Calculations on tetragonal CaIr₂Zr (P4/mmm, no. 123) with HSEsol (remark: doubtful) yield a near-Fermi-level density of states (DOS, window half-width ≈ 0.2 eV) of 0.328 states/eV per atom and a mean magnitude of the group velocity on the Fermi surface of 5.688 10⁵ m/s.

With PET-OMAD-S (machine-learned potential), we obtain for tetragonal Cs₂MgPbS₄ (I4̄2m, no. 121) a frequency of the lowest Γ-point optical mode (negative values denote imaginary frequencies) of 49.00 1/cm.

Calculations on hexagonal WGe₂ (tungsten digermanide) (P6₂22, no. 180) with HISS yield a cell volume per atom of 14.7 Å³ per atom.

With HSE06, we obtain for tetragonal LaCuOTe (lanthanum copper oxytelluride) (P4/nmm, no. 129) a frequency of the lowest Γ-point optical mode (negative values denote imaginary frequencies) of 46.65 1/cm.